1. K2Sc2UTe6 [No. 12]: r2SCAN+rVV10 V/N 35.6 Å³ per atom
2. NiGa2VO6 [C2/c]: r2SCAN+U V/N 10.7 Å³ per atom
3. Cu4MnS4 [No. 121]: DFT (r2SCAN) V/N 16.8 Å³ per atom
4. Rh2PdIn3 [No. 164]: DFT (r2SCAN) V/N 16.8 Å³ per atom
5. Yb3YS6 [No. 11]: DFT (r2SCAN) V/N 22.5 Å³ per atom
6. Pr2Rh3Si [No. 166]: DFT (r2SCAN) V/N 18.4 Å³ per atom
7. LaPd4Ge [No. 65]: DFT (r2SCAN) V/N 18.1 Å³ per atom
8. BaRh2In5 [No. 71]: DFT (r2SCAN) V/N 24.2 Å³ per atom